First-principles data

Au2PdIn in I4/mmm by PET-OMat-S (machine-learned potential) => energy of formation -0.27 eV/atom